{"compound": "gaseous Nb(O)Me2", "system": "name: dimethyloxoniobium", "method": "PBE0-D3(BJ)//ωB97X-D3(BJ)", "remark": "not checked against measurements", "IE_v [eV]": 7.59, "adiabatic ionisation energy [eV]": 7.33, "E(neutral) − E(anion) with both at the neutral equilibrium geometry [eV]": 0.67}
{"compound": "gaseous RuH2(PF3)4", "system": "name: dihydridotetrakis(trifluorophosphine)ruthenium", "method": "r2SCAN-D4//ωB97X-D3(BJ)", "remark": "not checked against measurements", "IE_v [eV]": 10.13, "adiabatic ionisation energy [eV]": 8.86, "adiabatic electron affinity E_ea [eV]": 0.92, "vertical photodetachment energy of the anion [eV]": 3.55}
{"compound": "gaseous CaMe", "system": "name: methylcalcium", "method": "B2GP-PLYP-D3(BJ)//ωB97X-D3(BJ)", "remark": "not checked against measurements", "IE_v [eV]": 5.50, "adiabatic ionisation energy [eV]": 5.50, "E(neutral) − E(anion) with both at the neutral equilibrium geometry [eV]": 0.79, "adiabatic electron affinity E_ea [eV]": 0.84, "vertical photodetachment energy of the anion [eV]": 0.82}
{"compound": "gaseous GaH(OEt)", "system": "name: ethoxohydridogallium", "method": "CCSD(T)//ωB97X-D3(BJ)", "remark": "not checked against measurements", "IE_v [eV]": 7.93, "adiabatic ionisation energy [eV]": 6.89, "E(neutral) − E(anion) with both at the neutral equilibrium geometry [eV]": 1.09, "adiabatic electron affinity E_ea [eV]": 1.58, "vertical photodetachment energy of the anion [eV]": 2.00}
{"compound": "gaseous PtF2", "system": "name: platinum difluoride", "method": "CCSD(T)//ωB97X-D3(BJ)", "remark": "not checked against measurements", "IE_v [eV]": 11.61, "adiabatic ionisation energy [eV]": 11.55, "E(neutral) − E(anion) with both at the neutral equilibrium geometry [eV]": 3.00, "adiabatic electron affinity E_ea [eV]": 3.21, "vertical photodetachment energy of the anion [eV]": 3.43}
{"compound": "gaseous AsH2Me", "system": "name: methylarsine", "method": "CCSD(T)//ωB97X-D3(BJ)", "IE_v [eV]": 9.65, "adiabatic ionisation energy [eV]": 8.99}
{"compound": "gaseous C2F5Cl", "system": "name: chloropentafluoroethane", "method": "B2GP-PLYP-D3(BJ)//ωB97X-D3(BJ)", "IE_v [eV]": 12.92, "adiabatic ionisation energy [eV]": 11.94}
{"compound": "gaseous Cu(nacnac)(NH3)", "system": "name: ammine(N,N'-dimethyl-2,4-pentanediiminato)copper", "method": "ωB97M-V//ωB97X-D3(BJ)", "remark": "not checked against measurements", "IE_v [eV]": 6.08, "adiabatic ionisation energy [eV]": 5.96}
{"compound": "gaseous Ir(O2CH)", "system": "name: (formato)iridium", "method": "ωB97M-V//ωB97X-D3(BJ)", "remark": "not checked against measurements; a ground state's spin is unsure", "IE_v [eV]": 8.66, "adiabatic ionisation energy [eV]": 8.04, "E(neutral) − E(anion) with both at the neutral equilibrium geometry [eV]": 1.28, "adiabatic electron affinity (rearranged anion) [eV]": 1.90, "VDE of the rearranged anion [eV]": 2.31}
{"compound": "gaseous InCl(PH3)", "system": "name: chloro(phosphine)indium", "method": "CCSD(T)//ωB97X-D3(BJ)", "remark": "not checked against measurements", "IE_v [eV]": 9.00, "adiabatic ionisation energy [eV]": 8.37, "E(neutral) − E(anion) with both at the neutral equilibrium geometry [eV]": 0.26, "adiabatic electron affinity E_ea [eV]": 0.37, "vertical photodetachment energy of the anion [eV]": 0.48}
{"compound": "gaseous InH2(NH2)", "system": "name: amidodihydridoindium", "method": "r2SCAN-D4//ωB97X-D3(BJ)", "remark": "not checked against measurements", "IE_v [eV]": 9.13, "adiabatic ionisation energy [eV]": 8.44, "adiabatic electron affinity E_ea [eV]": 0.45, "vertical photodetachment energy of the anion [eV]": 1.09}
{"compound": "gaseous GaCl2(AsH3)", "system": "name: (arsine)dichlorogallium", "method": "r2SCAN-D4//ωB97X-D3(BJ)", "remark": "not checked against measurements", "IE_v [eV]": 8.07, "adiabatic ionisation energy [eV]": 6.87, "E(neutral) − E(anion) with both at the neutral equilibrium geometry [eV]": 1.73, "adiabatic electron affinity E_ea [eV]": 2.70, "vertical photodetachment energy of the anion [eV]": 3.53}